Task: estimate the WC result for Cs2K2CdP2 (space group R-3m).
Answer: direction-averaged hole mass mh (harmonic mean) 1.270 m0

Q: What does N12 give for YAlO3 (space group Pmc21) (remark: doubtful)?
A: The direction-averaged hole mass mh (harmonic mean) is 1.047 m0.

Task: estimate the HSE result for Cu3AgCd2I8 (space group C2).
Answer: direction-averaged hole mass mh (harmonic mean) 0.633 m0 and ΔH_mix relative to Ag2CdI4 (I-42m) and Cu2CdI4 (I-42m) 2.331 meV atom⁻¹

Q: What does r²SCAN give for ordered Cd0.8Hg0.2S (space group Imm2)?
A: The direction-averaged hole mass mh (harmonic mean) is 0.323 m0.

Q: What does r²SCAN give for MgPb3S2SeTe (space group I4mm)?
A: The direction-averaged hole mass mh (harmonic mean) is 0.271 m0.

Task: estimate the SG4 result for Cs2Tl3Cl5 (space group C2/m).
Answer: direction-averaged hole mass mh (harmonic mean) 2.470 m0

Q: What does WC give for HgGaAlS3Se (space group P1)?
A: The direction-averaged hole mass mh (harmonic mean) is 0.447 m0.

Q: What does GGA-PBEsol give for SrMgZnF6 (space group P312) (remark: doubtful)?
A: The direction-averaged hole mass mh (harmonic mean) is 4.968 m0.

Task: estimate the r²SCAN result for La5InSc2O12 (space group P1) (remark: doubtful).
Answer: direction-averaged hole mass mh (harmonic mean) 4.093 m0

Task: estimate the r2SCAN+D3(BJ)-ATM result for ordered TiPtS3Te0.5Se0.5 (space group P1).
Answer: direction-averaged hole mass mh (harmonic mean) 0.676 m0

Q: What does GGA-PBEsol give for K2MnGeF6 (space group R-3)?
A: The direction-averaged hole mass mh (harmonic mean) is 0.783 m0 and the largest single-site spin moment (m_max) is 4.293 μB.

Task: estimate the LDA result for Na2ZnSnS4 (space group I-42m).
Answer: direction-averaged hole mass mh (harmonic mean) 1.490 m0, Hill shear modulus 7.29 GPa, Young's modulus (Voigt–Reuss–Hill average) 20.73 GPa, C11 49.69 GPa, C12 45.93 GPa and C13 33.54 GPa

Task: estimate the r²SCAN result for Ca2TiSiSe2O12 (space group C2) (remark: doubtful).
Answer: direction-averaged hole mass mh (harmonic mean) 3.355 m0

Task: estimate the r2SCAN+D3(BJ) result for a sheet of SnPtO4 (space group C2/m) (1 layer) (remark: doubtful).
Answer: direction-averaged hole mass mh (harmonic mean) 1.627 m0

Q: What does BLYP+U give for SrCuTaS4 (space group P21/m) (remark: doubtful)?
A: The direction-averaged hole mass mh (harmonic mean) is 2.404 m0.

Q: What does r2SCAN+D3(BJ) give for BaBiSbO4 (space group C2/m)?
A: The direction-averaged hole mass mh (harmonic mean) is 1.443 m0 and the ΔH_mix relative to BaBi2O4 (C2/m) and BaSb2O4 (C2/m) is -3.459 meV atom⁻¹.

Q: What does r2SCAN+SOC give for RbLi2F3 (space group Immm) (remark: doubtful)?
A: The direction-averaged hole mass mh (harmonic mean) is 2.310 m0.

Task: estimate the mBJ result for ordered Mg0.5Zn0.5CN2 (space group I212121) (remark: doubtful).
Answer: direction-averaged hole mass mh (harmonic mean) 2.634 m0

Q: What does LDA give for a freestanding sheet of MoO2Cl2 (space group Cc) (number of layers: 2) (remark: doubtful)?
A: The direction-averaged hole mass mh (harmonic mean) is 7.135 m0.

Task: estimate the rVV10 result for ordered LiMg0.25Zn0.25Cd0.5As (space group I-42m).
Answer: direction-averaged hole mass mh (harmonic mean) 0.113 m0

Task: estimate the GGA-PBEsol result for ordered Mg1.5Zn0.5GeO4 (space group R-3m) (remark: doubtful).
Answer: direction-averaged hole mass mh (harmonic mean) 1.379 m0

Q: What does mBJ give for Ba2SnSiS6 (space group C2)?
A: The direction-averaged hole mass mh (harmonic mean) is 1.758 m0 and the median energy of optical excitations is 7.197 eV.

Task: estimate the r²SCAN result for Al4P2BiAs (space group I-4).
Answer: direction-averaged hole mass mh (harmonic mean) 0.275 m0, Hill shear modulus 42.78 GPa, Young's modulus (Voigt–Reuss–Hill average) 107.4 GPa, ΔH_mix relative to Al2PBi (I-42d) and Al2PAs (I-42d) 24.86 meV atom⁻¹, Poisson's ratio (Voigt–Reuss–Hill average) 0.256 and vL (polycrystal) 5.700 km s⁻¹

Task: estimate the LDA result for CaMg2AsP (space group Cmmm) (remark: doubtful: the gap is so narrow that the bands may be inverted).
Answer: direction-averaged hole mass mh (harmonic mean) 0.416 m0

Q: What does LDA give for Sc2TeSeCl2 (space group C2/c) (remark: doubtful)?
A: The direction-averaged hole mass mh (harmonic mean) is 0.407 m0.

Task: estimate the LDA result for ordered Cd0.1Hg0.3Zn0.6S (space group Pm).
Answer: direction-averaged hole mass mh (harmonic mean) 0.319 m0

Task: estimate the MGGAC result for ordered In0.6Al0.3Ga0.1P0.4As0.6 (space group Pm).
Answer: direction-averaged hole mass mh (harmonic mean) 0.269 m0

Task: estimate the GGA-PBEsol result for Bi2SiO5 (space group Cmc21).
Answer: direction-averaged hole mass mh (harmonic mean) 1.323 m0 and median energy of optical excitations 6.819 eV

Q: What does rVV10 give for a freestanding sheet of HfTeSe4 (space group P2/m) (number of layers: 4) (remark: doubtful)?
A: The direction-averaged hole mass mh (harmonic mean) is 0.340 m0.

Q: What does r²SCAN give for ordered CsTiTe0.5Se1.5 (space group P1) (remark: doubtful)?
A: The direction-averaged hole mass mh (harmonic mean) is 4.018 m0.

Q: What does PBEsol+U give for SrZn2P2 (space group I4/mmm) (remark: doubtful: the gap is so narrow that the bands may be inverted)?
A: The direction-averaged hole mass mh (harmonic mean) is 0.321 m0.

Task: estimate the mBEEF result for NiV2O6 (space group Amm2) (remark: doubtful).
Answer: direction-averaged hole mass mh (harmonic mean) 2.742 m0